tetragonal RbTl2NbSe4 in I-42m / r2SCAN / median of the optical transition energies: 4.498 eV
monoclinic ordered B2CSe0.25S0.75 in C2 / DD-r²SCANH / median of the optical transition energies: 8.298 eV
orthorhombic InGaS3 in Cmc21 / HSE06+D3(BJ) / median of the optical transition energies: 6.816 eV
orthorhombic Cd2GeSe4 in Fmm2 / HSEsol / median of the optical transition energies: 5.718 eV
monoclinic BaN3Br in P21/m / HSE06+BSE / median of the optical transition energies: 8.204 eV
rhombohedral Ag6AsPO8 in R3 / HSE12s / median of the optical transition energies: 8.996 eV
montroydite (HgO) / rev-vdW-DF2 / median of the optical transition energies: 4.936 eV
perovskite KTaO3 / LDA / median of the optical transition energies: 6.040 eV
monoclinic Li2AgVS3Se in Cm / SCAN / median of the optical transition energies: 4.794 eV
M'-type YTaO4 / TASK / median of the optical transition energies: 10.36 eV
orthorhombic Mg2AgGaS4 in Fmm2 / PBEsol / median of the optical transition energies: 6.210 eV
Mg4ZnSTe2Se2 in P1 / SCAN0 / median of the optical transition energies: 7.430 eV